DFT results

formula; case; method; remark; result
OH-terminated amorphous InGaZnO4 (6.9 OH nm⁻²); "band of the skeletal bend at C bonded to three C and N (mixed with the rock of CH3 bonded to C; the 2nd highest in wavenumber of 3 such; one mode per cell) at the reacting site before the step O-H* + O-SiH2(NHtBu)* → (O)2SiH2* + tBuNH2 (earlier: SiH2(NHtBu)2 binds at O-H and loses NHtBu as tBuNH2), 1.2 nm² per periodic cell"; GGA-PBEsol; "not checked against measurements; one small patch, and a learned potential made the glass; rough, from few k-points"; infrared band strength per cell, summed over the two in-plane axes 7.2 km/mol
β-Si3N4(0001) functionalized with NH2 at 6.0/nm² and NH at 6.0/nm²; band of the skeletal bend at C bonded to three C and Ru (2 modes per cell) at the reacting site after the step Ru(dmbd)(CO)3 → Ru(dmbd)(CO)2* + CO (dmbd = 2,3-dimethylbutadiene), 1.5 nm² per periodic cell; GGA-PBEsol; "not checked against measurements; the product may have lower forms"; infrared band strength per cell for out-of-plane polarisation 0.7 km/mol
α-cristobalite SiO2(101) with a single-silanol density of 4.9 nm⁻²; band of the Si-O stretch of OH bonded to Hf and Si (one mode per cell) at the reacting site before the step O-Hf(OMe)3* → O-HfH(OMe)2* + H2C=O (earlier: Hf(OMe)4 monomer binds at O-H and loses OMe as MeOH), 1.6 nm² per periodic cell; GGA-PBEsol; "not checked against measurements; rough, from few k-points"; infrared band strength per cell, summed over the two in-plane axes 170 km/mol
bare Ir(111); "band of the C-C stretch of CH3 bonded to C (mixed with the antisymmetric deformation of CH3 bonded to C; one mode per cell) at the reacting site after the step Pt(MeCp)Me3 → Pt(MeCp)Me2* + Me*, 1.0 nm² cell"; r²SCAN+rVV10; "not checked against measurements; other bonds also changed, which the equation doesn't show; the product may have lower forms"; infrared band strength per cell for out-of-plane polarisation 6.5 km/mol
fluorinated α-Al2O3(1-102), with 8.2 terminal F and 8.2 bridging F per nm²; "band of the skeletal bend at Al bonded to three F and three O (mixed with the motion of the slab's own bonds; Al-F stretch of F bonded to three Al; 2 modes per cell), 1.2 nm² per periodic cell"; r²SCAN+rVV10; "not checked against measurements; less sure, as it couples to atoms that were held"; infrared band strength per cell for out-of-plane polarisation 0.0 km/mol
2×2 adatom structure of clean Si(111); band of the bend of SiH bonded to three Si (2 modes per cell) at the reacting site after the step SiH2Cl2(g) → SiHCl2* + H* (at an adatom and the nearest rest atom (bare Si and bare Si)), 1.5 nm² per periodic cell; rev-vdW-DF2; "not checked against measurements; the product may have lower forms"; infrared band strength per cell for out-of-plane polarisation 0.0 km/mol
GaAs(110) with OH and H coadsorbed one per site on all first-layer Ga and As atoms respectively; band of the symmetric Si-C stretch of CH3 bonded to Si (one mode per cell) at the reacting site after the step O-H* + SiMe3(NMe2) → O-SiMe3* + HNMe2, 1.4 nm² per periodic cell; r²SCAN+rVV10; "not checked against measurements; the product may have lower forms"; infrared band strength per cell for out-of-plane polarisation 0.1 km/mol
adsorbate-free Ru(0001); band of the symmetric N-C stretch of CH3 bonded to N (5 modes per cell) at the reacting site after the step Ta(NMe2)5 → Ta(NMe2)4* + NMe2*, 1.0 nm² per periodic cell; r²SCAN+rVV10; "not checked against measurements; the product may have lower forms"; infrared band strength per cell for out-of-plane polarisation 69 km/mol
hydroxylated m-HfO2(-111) with 2.3 terminal and 2.3 bridging OH groups per nm²; "band of the bend of OH bonded to two Hf (mixed with the bend of CH bonded to two C and Ru; the 2nd highest in wavenumber of 4 such; one mode per cell) at the reacting site after the step O-H* + RuCp2 → O-Ru(C5H5)* + CpH, 1.3 nm² per periodic cell"; r²SCAN+rVV10; "not checked against measurements; the product may have lower forms"; infrared band strength per cell for out-of-plane polarisation 16 km/mol
(001) facet of monoclinic ZrO2 hydroxylated to 7.5 bridging OH sites per nm²; "band of the bend of OH bonded to two Zr (the highest in wavenumber of 3 such; 3 modes per cell) at the reacting site before the step O-H* + MoO2Cl2 → O-MoO2Cl* + HCl, 1.1 nm² per periodic cell"; rev-vdW-DF2; not checked against measurements; infrared band strength per cell for out-of-plane polarisation 5.4 km/mol
half a monolayer of O in threefold-hollow sites on Mo(110), 2×1; "band of the in-plane vibration of H bonded to three Mo (the lower in wavenumber of 2 such; one mode per cell) at the reacting site after the step H2S → SH* + H* (H2S dissociates at a bond to H), 1.1 nm² per periodic cell"; r²SCAN+rVV10; "not checked against measurements; the product may have lower forms"; infrared band strength per cell for out-of-plane polarisation 0.1 km/mol
adsorbate-free Rh(111); "band of the wag of CH2 bonded to C and Rh (mixed with the rock of CH3 bonded to C; one mode per cell) at the reacting site after the step ZnEt2 → ZnEt* + Et*, 1.0 nm² per periodic cell"; rev-vdW-DF2; "not checked against measurements; the product may have lower forms"; infrared band strength per cell for out-of-plane polarisation 1.1 km/mol